Crystal & Symmetry & Case & Theory & Remark & Result \\
\hline
bixbyite diindium trioxide & Ia-3 & Be replacing In (BeIn), +1 charge state, total spin 1, In site with 6 bonds to O averaging 2.19 Å, approximate point group C1 & hybrid DFT (HSE06) & a lower, rearranged state exists & N↑ − N↓ summed over all Be atoms -0.01 electrons; N↑ − N↓ summed over all In atoms -0.05 electrons; N↑ − N↓ summed over all O atoms 2.05 electrons \\
gallium mononitride (GaN) & - & Be–Fe defect pair (Be$_\text{i}$–Fe$_\text{Ga}$), q = +2, S = 5/2, approximate Cs symmetry & DD-PBE0 on HSE06 geometries & - & N↑ − N↓ summed over all Be atoms 0.02 electrons; N↑ − N↓ summed over all Fe atoms 4.08 electrons; N↑ − N↓ summed over all Ga atoms 0.11 electrons; N↑ − N↓ summed over all N atoms 0.80 electrons \\
4H-SiC & P63mc & Be on Si's site next to P on Si's site, 4H polytype, charge 0, spin 1/2, on the hexagonal site of Si and the quasi-cubic site of Si, about C1 symmetry & r²SCAN on HSE06 geometries & - & N↑ − N↓ summed over all Be atoms 0.05 electrons; N↑ − N↓ summed over all C atoms 0.91 electrons; N↑ − N↓ summed over all P atoms 0.00 electrons; N↑ − N↓ summed over all Si atoms 0.04 electrons \\